r2SCAN on r2SCAN+rVV10 geometries run on pristine ruthenium (0001) substrate, reacted Si2Cl6 (split into ClSi (on Ru), 3 × Cl (on Ru) and Cl2Si (on Ru)), coverage 0.99 per nm² (remark: other products may be lower) finished: work function with the adsorbate present = 4.98 eV
r2SCAN on r2SCAN+rVV10 geometries run on bare, unpassivated (100) TiN, reacted hexafluorobutadiene (split into C4F5 (on Ti) and F (on Ti)), coverage 0.86 per nm² (remark: other products may be lower) finished: work function with the adsorbate present = 3.94 eV
r2SCAN on r2SCAN+rVV10 geometries run on pristine tungsten (110) substrate, intact adsorbed imidazole, coverage 0.88 per nm² finished: work function with the adsorbate present = 3.97 eV
r2SCAN on r2SCAN+rVV10 geometries run on bare C54-TiSi2(001), intact adsorbed MgCp2, coverage 0.64 per nm² (remark: the thin slab distorts; the surface is metastable, as it has a lower form; partly dissociated, with a bond stretched by over 18%) finished: work function with the adsorbate present = 3.65 eV